DFT results

a substrate-free film with 6 layers of cations cut parallel to (100) from a theta-phase Al₂O₃ crystal (C2/m) (2×1 slab with H₂O adsorbed on both sides, 5 per 33 Å² on each, indexed to a 11.8 × 2.9 × 5.6 Å cell) was studied in one-shot HSE06 on r2SCAN+rVV10 orbitals and geometries (remark: not checked against measurements; some molecules are loosely bound and turn easily; sensitive to the arrangement of H), where its IE shift vs. bare film (from bulk E_v, avg. of both faces) equals -2.28 eV.
Within HSE06, absorbed moisture (a single H2O, molecular or as two -OH groups) in amorphous indium-gallium-zinc oxide with a metal atom ratio of 4:2:3 (mean over near-void sites) (remark: a learned potential made the glass; not checked against measurements, and a related check on crystals missed) is found to have an energy of the dissociated state (two OH groups) relative to the molecular state of -0.58 eV.